Calculated properties

AlPdY in P31m, zinc atom occupying a palladium lattice site (9-fold site), 1 in 9 by PET-OMat-S (machine-learned potential) (remark: doubtful: it relaxed to a cell whose proportions differ from the given one's by over 8%) -> substitution energy 1.22 eV
hexagonal tungsten mononitride in P-6m2 by DFT (PBE) -> density of states within about 0.2 eV of the Fermi level 0.497 states/eV per atom, mean Fermi velocity 7.280 10⁵ m/s
hexagonal zinc sulfide, (10-10) facet, 13.1 Å film by DFT (PBE) -> ionization energy 5.96 eV; vs experiment: ZnS (phase not stated): ionisation energy 7.5 eV (photothreshold)
diamond-cubic germanium, (001) facet, 14.4 Å film, hydrogen-capped by HSE06 hybrid DFT -> calculated band gap 1.27 eV
Sn<sub>2</sub>AuPd<sub>2</sub> in P3m1 by DFT (PBEsol) -> density of states within about 0.2 eV of the Fermi level 0.335 states/eV per atom
zinc-blende aluminum arsenide, (110) facet, 6.0 Å film by r2SCAN meta-GGA (remark: doubtful: it includes the strain energy of another functional's geometry) -> surface energy 0.92 J/m²
LaCuGe in P63/mmc, (11-20) surface, 6.4 Å film by DFT (PBEsol) -> surface energy 1.44 J/m²
Ta5As4 in I4/m by DFT (PBEsol) -> formation energy -0.56 eV per atom
protactinium dicarbide in I4/mmm by r2SCAN+SOC (remark: doubtful: it includes the strain energy of another functional's geometry) -> formation energy -0.47 eV per atom
ZrHfS<sub>4</sub> in P2<sub>1</sub>/m by r2SCAN+rVV10 -> hole mass (harmonic mean over directions) 0.650 m_e
CaGeSi in R3m, (11-20) facet, 9.8 Å film by DFT (PBE) -> electron affinity 3.13 eV
gallium phosphide, (110)-oriented film, about 8 Å thick, with Sb for the outermost P by vdW-DF-C09 (remark: doubtful: the gap is so narrow that the bands may be crossed or inverted) -> calculated band gap 0.12 eV
MoSSe in P-3m1, two-dimensional (2D) nanosheet, 1 layer by DFT (PBEsol) (remark: doubtful) -> electron affinity 4.39 eV
TaMoS2Se2 in P-6m2, Cl substituting for S, 1 in 8 by PBE+D3(BJ) -> substitution energy -0.47 eV
AuMg<sub>3</sub> in P6<sub>3</sub>/mmc, (0001) facet, 17.0 Å film by EAM (force field) -> surface energy 0.31 J/m²
LiMg2Ga in Fm-3m, Ag substituting for Li, 1 in 8 by DFT-LDA -> substitution energy 0.09 eV